At the r2SCAN+rVV10 level, a film of cubic calcium fluoride (111) on hexagonal InGaO₃(0001) shows an interfacial work of separation of 0.798 J/m^2, a closest atomic contact across the interface of 1.86 Å and an interface dipole (ID) of -1.14 eV.
According to r2SCAN+rVV10, a film of hexagonal rhenium(0001) on hexagonal SrPd₅(0001), fit 2 has an interfacial work of separation of 4.41 J/m^2, a closest atomic contact across the interface of 2.69 Å and a Φ(Re) − Φ(SrPd₅) of 0.125 eV.
At the r2SCAN with HSE06 band edges level, an yttrium monosilicide/silicon(110) stack (remark: this method failed a lab check: a barrier's change on adding atoms) shows an n-type Schottky barrier height of 0.543 eV and a p-type Schottky barrier height of 0.576 eV.
At the r2SCAN+rVV10 level, a film of cubic Ti₃AlN(100) on cubic boron phosphide (100) shows a closest atomic contact across the interface of 2.02 Å.
At the r2SCAN+rVV10 level, the (001) surface of NaSc6Bi3 in P4mm shows a γ_surf of 0.6 J/m^2.
At the r2SCAN+rVV10 level, a film of cubic aluminum(110) on cubic zinc aluminate (110) (remark: this method failed a lab check: work of separation) shows an interfacial work of separation of 1.68 J/m^2.
At the r2SCAN+rVV10 level, the anti-rutile-structured dititanium nitride (101)/tantalum(110) interface shows an interfacial work of separation of 3.79 J/m^2, a work of adhesion (capped at twice the metal surface energy) of 3.79 J/m^2, a contact angle of 71.0 ° and an interface spacing of 1.88 Å.
According to r2SCAN+rVV10 with HSE06 band edges, the rhombohedral gallium oxide (0001)/cubic sodium telluride (111) heterojunction has a valence band lineup (Ga₂O₃ measured from Na₂Te) of -1.25 eV and a conduction band lineup (Ga₂O₃ measured from Na₂Te) of 0.660 eV.
According to r2SCAN+rVV10, a film of tetragonal dimolybdenum boride (001) on cubic terbium nitride (100) has a closest atomic contact across the interface of 2.11 Å and an interface dipole (ID) of 2.13 eV.
According to r²SCAN, Mo₂Ni₃P in #227 has a calculated electronic band gap of 0.0 eV.
At the r2SCAN+rVV10 level, a film of hexagonal molybdenum disulfide (0001) on tetragonal Si₃Ge(112) [diamond structure (110)] shows an interfacial work of separation of 0.292 J/m^2, a closest atomic contact across the interface of 3.14 Å and an interface dipole (ID) of 0.168 eV.
According to r²SCAN, a silver/cadmium sulfide (0001̄) stack has an interfacial energy of 0.652 J/m^2.